α-cristobalite SiO$_2$(101) (4.9 single silanols per nm²) with adsorbed BCl$_2$ (non-dissociative adsorption, θ = 0.61 nm⁻²) was studied in ωB97M-V//r²SCAN+rVV10 (remark: the same calculation in r2SCAN+rVV10 missed its lab check; at best metastable, as a reacted form is lower in r2SCAN+rVV10), where its adsorption energy E$_{ads}$ (negative = exothermic) equals -0.77 eV.